DFT results

Crystal & Case & Theory & Remark & Result \\
\hline
H atom transfer from adsorbed SiH3CH3 to the Si-terminated NiSi2(111) surface, leaving SiH2CH3* & - & RPBE//rev-vdW-DF2 & the reactant is unbound in this method, so this means little & forward activation barrier from the adsorbed reactant 0.88 eV \\
dissociation of adsorbed CH into C* and H* on Mo(110) & - & optB88-vdW//rev-vdW-DF2 & the same calculation in rev-vdW-DF2 missed its lab check & forward activation barrier from the adsorbed reactant 1.17 eV \\
*CH3C(CH)NC → *CH3C(C)NC + *H over Ni(111) & - & optB88-vdW//rev-vdW-DF2 & the same calculation in rev-vdW-DF2 missed its lab check & forward activation barrier from the adsorbed reactant 0.43 eV \\
the reaction SiH3N(CH3)2* → SiH2N(CH3)2* + H* on Si-terminated ZrSi2(021) (axes c < a < b) & - & r2SCAN+rVV10//rev-vdW-DF2 & the same calculation in rev-vdW-DF2 missed its lab check; DFT didn't follow the whole path & forward activation barrier from the adsorbed reactant 0.30 eV; transition-state level on the energy profile, with the gas-phase reactant as zero -0.92 eV \\
reaction Si(CH3)(N(C(CH3)(NCH(CH3)2))(CH(CH3)2))* → iPr-amd* + SiCH3* on Co(0001) & iPr-amd: N,N'-diisopropylacetamidinate & optB88-vdW//rev-vdW-DF2 & the same calculation in rev-vdW-DF2 missed its lab check & forward activation barrier from the adsorbed reactant 0.30 eV \\
the reaction Rh(CH3CH(CH2)CH3)* → Rh* + CH3CH(CH2)CH3* on Al/Rh-terminated RhAl(110) & - & optB88-vdW//rev-vdW-DF2 & the same calculation in rev-vdW-DF2 missed its lab check & forward activation barrier from the adsorbed reactant 0.79 eV \\
Hf(NH2)Br(ads) → Hf(NH2)(ads) + Br(ads) on HfN(100) with mixed Hf/N termination & - & RPBE//rev-vdW-DF2 & the program warned about an electronic state & forward activation barrier from the adsorbed reactant 0.95 eV \\
F atom transfer from adsorbed SiF3N(CH3)2 to the Si-terminated CoSi2(111) surface, leaving SiF2N(CH3)2* & - & RPBE//rev-vdW-DF2 & the saddle is mainly another motion than the bond's breaking; the reactant is unbound in this method, so this means little & forward activation barrier from the adsorbed reactant 0.78 eV \\
RhH(PF3)(ads) → RhH(ads) + PF3(ads) on RhSi(011) with Si termination, MnP structure type, axes b < a < c & - & optB88-vdW//rev-vdW-DF2 & the same calculation in rev-vdW-DF2 missed its lab check & forward activation barrier from the adsorbed reactant 1.49 eV \\
surface reaction AlH(N(CH3)2)(ads) → AlH(ads) + N(CH3)2(ads) on Al3Ta(110) with Al termination & - & optB88-vdW//rev-vdW-DF2 & the same calculation in rev-vdW-DF2 missed its lab check & forward activation barrier from the adsorbed reactant 1.00 eV \\
reaction TiCpCl2* → TiCl2* + (Cp)* on N/Ti-terminated TiN(100) & - & r2SCAN+rVV10//rev-vdW-DF2 & the same calculation in rev-vdW-DF2 missed its lab check; DFT didn't follow the whole path & forward activation barrier from the adsorbed reactant 1.17 eV \\
H atom transfer from adsorbed CH2N to the Al-terminated Al3Ti(110) surface, leaving HCN* & - & RPBE//rev-vdW-DF2 & - & forward activation barrier from the adsorbed reactant 1.36 eV \\